First-principles data

1. amorphous SiO2 surface with 4.1 OH groups per nm², band of the Hf-Cl stretch of Cl bonded to Hf (mixed with the torsion of OH bonded to Si; 2 modes per cell) at the reacting site after the step O-H* + HfCl4 → O-HfCl3* + HCl, simulation cell of 1.5 nm²: PBEsol (remark: one small patch, and a learned potential made the glass; the product may have lower forms) mean bond distance of the stretching bonds 2.301 angstrom